Computed values

crystal; space group; system; method; result
Ge2SSe; Pmn21; +1.2% shear strain between [100] and [001]; rVV10; "E_strained − E_unstrained 0.358 meV atom⁻¹; τ 0.408 GPa"
InScYN3; I4mm; -; GGA-PBE; Debye temperature from elastic constants 568.3 K
SnSiO4; C222_1; ε_biax = +2% in the (001) plane; GGA-PBEsol; cell volume per atom 16.7 Å³ per atom
Ga3InO6; Cm; at a pressure of 1.5 GPa; GGA-PBEsol; conduction-band effective mass 0.20 m0